First-principles data

* VRuIr2O8 (vanadium ruthenium iridium oxide) (Immm): r²SCAN (remark: doubtful: the cell and its end members may not have kept one structure) energy of mixing ΔE_mix (reference states: RuIrO4 and VIrO4, both in space group Cmmm) -0.479 meV atom⁻¹